DFT-r2SCAN run on V3LaO9 (P21/m, #11) finished: Raman shift Δν̃ of the most intense peak = 994 cm-1, integrated intensity of the strongest Raman line as a percentage of the total = 22, scattering efficiency of the most intense Raman band = 550 ×10⁻⁹ per cm per sr, total Raman efficiency S_tot = 2500 ×10⁻⁹ per cm per sr, average electronic contribution to the dielectric constant = 4.30